DFT results

* Pd₅Ge (No. 12): DFT (LDA) density of electronic states g(E) within roughly 0.4 eV on either side of the Fermi level 0.749 states/eV per atom
* MgY2ScC (P4/mmm): hybrid DFT (HSE06) density of electronic states g(E) within roughly 0.4 eV on either side of the Fermi level 0.657 states/eV per atom
* Si₁₁C (No. 115), neutral silicon vacancy defect (site 5 of 6), 48 atoms per supercell: DFT (r2SCAN) density of electronic states g(E) within roughly 0.4 eV on either side of the Fermi level 0.117 states/eV per atom
* MgAgZn₂Se₄ (No. 121): hybrid DFT (HSE06) density of electronic states g(E) within roughly 0.4 eV on either side of the Fermi level 0.447 states/eV per atom
* MgMo₄Ir₅ (No. 123), neutral molybdenum vacancy defect (site 2 of 2), 40 atoms per supercell: DFT (r2SCAN) density of electronic states g(E) within roughly 0.4 eV on either side of the Fermi level 0.669 states/eV per atom
* LaPt4Ni (P-31m): DFT (r2SCAN) density of electronic states g(E) within roughly 0.4 eV on either side of the Fermi level 0.703 states/eV per atom
* Cu6InO8 (Fm-3m), C substituting for O, 12.5% C: r²SCAN+D3(BJ) density of electronic states g(E) within roughly 0.4 eV on either side of the Fermi level 0.384 states/eV per atom
* TiNiSb (No. 216), lead at the antimony position, on 1 of 8 sublattice sites: r²SCAN+SOC density of electronic states g(E) within roughly 0.4 eV on either side of the Fermi level 1.092 states/eV per atom
* HfTiZnGa (No. 119), neutral titanium on the gallium site, 32 atoms per supercell: r²SCAN+D3(BJ)+SOC density of electronic states g(E) within roughly 0.4 eV on either side of the Fermi level 0.790 states/eV per atom
* hexagonal WC (No. 187), rhenium at the tungsten position, on 1 of 18 sublattice sites: OFR2 density of electronic states g(E) within roughly 0.4 eV on either side of the Fermi level 0.133 states/eV per atom
* RuCoRh (No. 25): DFT (r2SCAN) density of electronic states g(E) within roughly 0.4 eV on either side of the Fermi level 1.131 states/eV per atom, spin polarisation in the vicinity of the Fermi level -14.35 %, max. atomic spin moment ms 1.963 Bohr magnetons
* YRhPdIn (No. 216), gold at the rhodium position, on 1 of 8 sublattice sites: DFT (r2SCAN) density of electronic states g(E) within roughly 0.4 eV on either side of the Fermi level 0.577 states/eV per atom
* Cu3Au-type PdCu₃: TM density of electronic states g(E) within roughly 0.4 eV on either side of the Fermi level 0.389 states/eV per atom
* Ge2SiC (Pm), neutral Si vacancy (next to 2 Ge and 2 Si), 24-atom cell: DFT-PBEsol density of electronic states g(E) within roughly 0.4 eV on either side of the Fermi level 0.173 states/eV per atom
* ordered InAs₀.₆Sb₀.₄ (No. 12): r²SCAN+D4 density of electronic states g(E) within roughly 0.4 eV on either side of the Fermi level 0.487 states/eV per atom
* Pd2CuSn (P4/mmm), neutral Cu-on-Sn antisite, 32-atom cell: DFT (r2SCAN) (remark: doubtful: the average over energy may be far from the value at the Fermi level itself, and can even change the other way) density of electronic states g(E) within roughly 0.4 eV on either side of the Fermi level 0.325 states/eV per atom